DFT results

Calculations on Ru(CH3NC(CH3)NCH2)(Me-amd)(CO)2 adsorbed on Ru(0001) precovered with 12.6 Si per nm² (1.59 nm² cell, Me-amd: N,N'-dimethylacetamidinate) with r²SCAN+rVV10//rev-vdW-DF2 (remark: the same calculation in rev-vdW-DF2 missed its lab check on clean surfaces; the surface itself rearranges; the layer rearranges into a higher form than its reference, and a lower one may exist; an adsorbed state may be short-lived; the layer has a lower arrangement that the search missed; the search may have missed a lower arrangement of the layer; the clean surface was searched harder than the layer; it binds differently on the clean surface) yield a change in adsorption energy from the clean surface (positive if weaker) of 1.79 eV.
Calculations on HCO on (CH3)3CN-precovered Mo(110) (2.9 (CH3)3CN/nm²) (1.75 nm² of surface per periodic cell) with RPBE//rev-vdW-DF2 (remark: the same calculation in rev-vdW-DF2 missed its lab check on clean surfaces; the clean surface's cell may differ in width) yield a change in adsorption energy from the clean surface (positive if weaker) of 0.54 eV.